Simulation summary

LaMnS₃ [Pnma, no. 62] by r²SCAN -> N_5d(E_F) of La in states/(eV·La atom) 0.029, N_4f(E_F) of La in states/(eV·La atom) 0.009, N_3d(E_F) of Mn in states/(eV·Mn atom) 0.11, N_3p(E_F) of S in states/(eV·S atom) 0.096